Simulation summary

Hf5S8Se2 (C2/m, No. 12), 2D sheet, number of layers: 1
functional: rVV10
formation energy: -1.5 eV/atom

MoNiGe (Pnma)
functional: OFR2
remark: doubtful: it includes the strain energy of another functional's geometry
formation energy: -0.2 eV/atom